Simulation summary

When NaAgHgGeSSe₃ in P1, #1 is calculated with r2SCAN (remark: doubtful: the cell and its end members may not have kept one structure), the energy of mixing from Ag2HgGeSSe3 and Na2HgGeSSe3 in the Cm structure is 8.342 meV/atom.